DFT results

DFT-HSE06 run on Sr₂MgAu₄In₃ (C222, orthorhombic), substitutional Li on the Au site (site 1 of 3), substituted fraction x = 1/12 finished: electronic density of states near the Fermi level (within about 0.4 eV) = 0.434 states/eV per atom
DFT-r2SCAN run on Ga₄SeS₃Te₂ (Cm, monoclinic) finished: crystallographic density Dx = 4.401 g/cm³, average nearest-neighbour interatomic distance = 2.369 Å, a-axis lattice constant = 12.46 Å, unit-cell parameter b = 7.194 Å, lattice parameter c = 7.174 Å, ∠(a, c) of the conventional cell = 123.7 deg
DFT-HSE06 run on In₄Ga₃As₇ (P1, triclinic), neutral As-on-Ga antisite (site 2 of 3), 28-atom cell, μi = μi(pure element) finished: defect formation energy = 2.33 eV
DFT-HSE06 run on ordered PbS₀.₇₅Se₀.₂₅(100) surface (Pmmn, orthorhombic), 4.2-Å-thick slab finished: valence band maximum below the vacuum level = 5.16 eV
DFT-PBEsol run on Rb₂PdH₄ (P4₂/mnm, tetragonal) finished: electron band mass = 0.97 mₑ
DFT-PBEsol run on InSe₂, neutral Se vacancy defect (next to 3 In) in a sheet, 24-atom simulation cell, In-rich chemical potentials (remark: doubtful) finished: defect formation energy = 1.17 eV
DFT-PBEsol run on Pt (P63/mmc), (10-11) surface, 8.6 Å film finished: electronic density of states near the Fermi level (within about 0.4 eV) = 1.373 states/eV per atom
DFT-HSE06 run on Hf₅Te₈ (C2/m, monoclinic), neutral interstitial B atom, 26-atom simulation cell, Hf-rich chemical potentials (remark: doubtful: it includes the strain energy of another functional's geometry) finished: defect formation energy = 2.21 eV
MS0 run on Mg₂SeIBr (C2/m, monoclinic) (remark: doubtful) finished: electron band mass = 0.41 mₑ
DFT-PBEsol run on VNbO4 (I41/a), (001) surface, 12.6 Å film finished: net magnetization = 0.33 μ_B/atom
DFT-HSE06 run on Zr₄CoNi(100) surface (I422, tetragonal), 6.3-Å-thick slab (remark: doubtful: it includes the strain energy of another functional's geometry) finished: surface energy γ = 1.94 J/m^2
DFT-r2SCAN run on ordered Ge₀.₀₆₂₅Si₀.₉₃₇₅ (R3, rhombohedral), neutral Si vacancy defect (site 6 of 7), 32-site supercell finished: electronic density of states near the Fermi level (within about 0.4 eV) = 0.166 states/eV per atom
DFT-PBEsol run on CoNi₂Zn (I4/mmm, tetragonal) finished: electronic density of states near the Fermi level (within about 0.2 eV) = 1.127 states/eV per atom, avg. Fermi velocity vF = 2.297 10⁵ m/s, spin polarization ratio near the Fermi energy = -65.61 %, polycrystalline shear modulus in the Voigt-Reuss-Hill approximation = 83.32 GPa, E_Hill = 219.3 GPa, elastic tensor component C11 = 255.0 GPa
rMS-RPBEl run on Sr₂Cu₂Zn (Immm, orthorhombic) (remark: doubtful: it includes the strain energy of another functional's geometry) finished: formation energy = -0.06 eV/atom
DFT-r2SCAN run on Y3Au2Ag3 (P31m) finished: a-axis lattice constant = 7.469 Å, lattice parameter c = 3.749 Å
MACE-MPA-0 (machine-learned potential) run on YNi₂SiP(100) surface (I4mm, tetragonal), 3.9-Å-thick slab finished: surface energy γ = 1.52 J/m^2